Task: estimate the Stillinger-Weber (force field) result for Cd$_3$Hg$_2$S$_4$Te in Imm2, #44 (+3% biaxial strain in the (100) plane).
Answer: lowest zone-center optical phonon frequency (negative if imaginary) 42.70 cm^-1